With LAK on r2SCAN geometries, we obtain for an O atom (bonded to 3 In and 1 Zn; 3.16 Å from the defect) at an O vacancy holding two H (charge 0; as two H on metals; the missing O was bonded to 3 In and 1 Ga; nearest metals Ga at 1.9 Å, In at 2.3 Å, In at 2.4 Å, In at 2.8 Å and Zn at 3.3 Å) in amorphous InGaZnO₄ with a low mass density of 5.53 g cm⁻³ (remark: such values missed their lab check; a learned potential made the glass; includes a lasting rearrangement of the glass) a ¹⁷O quadrupole coupling constant (C_Q) of -1.66 MHz. Calculations on an O atom (bonded to 1 Ga and 2 Zn; to 1 In, 1 Ga and 1 Zn without the defect; 2.76 Å from the defect) at interstitial H (charge -1; as H on metal; nearest metals Zn at 1.7 Å, In at 1.9 Å, Zn at 2.6 Å, In at 3.2 Å and In at 3.3 Å) in a-InGaZnO (In:Ga:Zn = 5:1:3) with HSE06 on r2SCAN geometries (remark: such values missed their lab check; a learned potential made the glass; usually not the lowest form at this charge; includes a lasting rearrangement of the glass) yield a ¹⁷O quadrupole coupling constant (C_Q) of 4.59 MHz. Calculations on an O atom (bonded to 2 Ga and 1 Zn; 3.68 Å from the defect) at interstitial H (charge +1; as a hydroxyl; nearest metals Ga at 2.5 Å, Ga at 2.5 Å, Zn at 2.9 Å, In at 3.0 Å and In at 4.0 Å) in a-InGaZnO (In:Ga:Zn = 1:2:1) with HSE06 on r2SCAN geometries (remark: such values missed their lab check; a learned potential made the glass; includes a lasting rearrangement of the glass) yield a ¹⁷O quadrupole coupling constant (C_Q) of 5.38 MHz. With r2SCAN, we obtain for an O atom (bonded to 3 In; 3.80 Å from the defect) at an O vacancy with one H 2.2 Å away (charge -1; as H on metal; the missing O was bonded to 2 In and 1 Zn; the metals nearest to the vacant site are In at 1.6 Å, In at 1.8 Å, Zn at 2.3 Å, In at 3.2 Å and In at 3.3 Å) in indium zinc oxide (amorphous, 1 In per 1 Zn) (remark: such values missed their lab check; a learned potential made the glass; the structure isn't a minimum in HSE06; it may ionize in a larger cell; metals trap two of the electrons, and in HSE06 such forms are almost never as stable as charge +1) a ¹⁷O quadrupole coupling constant (C_Q) of 5.47 MHz and an asymmetry parameter η of the electric field gradient tensor of 0.51. With HSE06 on r2SCAN geometries, we obtain for an O atom (bonded to 1 In and 2 Ga; 2.99 Å from the defect) at an O vacancy holding two H (charge 0; as two H on metals; the missing O was bonded to 3 Ga; nearest metals Ga at 1.9 Å, Ga at 2.0 Å, Ga at 2.1 Å, Ga at 3.7 Å and Ga at 3.9 Å) in indium gallium oxide (amorphous, 1 In per 5 Ga) (remark: such values missed their lab check; a learned potential made the glass) a ¹⁷O quadrupole coupling constant (C_Q) of 5.61 MHz. Calculations on an O atom (neighbours In at 2.14 Å (which has 5 O), In at 2.14 Å (6 O), In at 2.16 Å (6 O); 2.52 Å from the defect) at interstitial H (charge -1; as H on metal; nearest metals Zn at 1.6 Å, In at 2.2 Å, Zn at 2.4 Å, In at 3.1 Å and Zn at 3.1 Å) in indium zinc oxide (amorphous, 1 In per 2 Zn) with HSE06 on r2SCAN geometries (remark: such values missed their lab check; a learned potential made the glass; usually not the lowest form at this charge; the sign means little, as η is near 1) yield a ¹⁷O quadrupole coupling constant (C_Q) of -6.35 MHz and an asymmetry parameter η of the electric field gradient tensor of 0.99. Calculations on an O atom (neighbours Ga at 1.88 Å (which has 5 O), Ga at 1.89 Å (4 O), Ga at 1.95 Å (4 O); 2.91 Å from the defect) at an O vacancy (charge 0; the missing O was bonded to 3 Ga; nearest metals Ga at 2.1 Å, Ga at 2.1 Å, Ga at 2.3 Å, Ga at 3.0 Å and Ga at 3.2 Å) in amorphous Ga₂O₃ with LAK on r2SCAN geometries (remark: such values missed their lab check; a learned potential made the glass) yield a ¹⁷O quadrupole coupling constant (C_Q) of 4.32 MHz and an asymmetry parameter η of the electric field gradient tensor of 0.45. Calculations on an O atom (bonded to 2 In and 1 Ga; 3.10 Å from the defect) at an O vacancy holding one H (charge +1; as H on metal; the missing O was bonded to 1 In and 2 Ga; nearest metals Ga at 1.8 Å, Ga at 2.0 Å, In at 2.6 Å, In at 3.3 Å and In at 3.3 Å) in indium gallium oxide (amorphous, 2 In per 1 Ga) with HSE06 on r2SCAN geometries (remark: such values missed their lab check; a learned potential made the glass) yield a ¹⁷O quadrupole coupling constant (C_Q) of 5.49 MHz.